Calculated properties

SevenNet-l3i5 (machine-learned potential) predicts that orthorhombic Li2TaNbO6 (space group Pmm2) has a ΔHf of -2.51 eV atom⁻¹.
PBE+U gives tetragonal Rb3MnF7 (space group P4/mbm) a ΔHf of -2.91 eV atom⁻¹.